When CoPd3Sn4 (space group P-3m1, trigonal) is calculated with MACE-MPA-0 (machine-learned potential), the C44 is 56.80 GPa, the Hill-averaged Poisson ratio is 0.353, the longitudinal acoustic velocity (polycrystalline average) is 3.945 km/s, the vt (polycrystal) is 1.878 km/s and the Debye temperature from elastic wave velocities is 232.3 K.
When an atomically thin sheet of Si5P is calculated with DFT (PBEsol) (remark: doubtful), the work function Φ is 4.24 eV.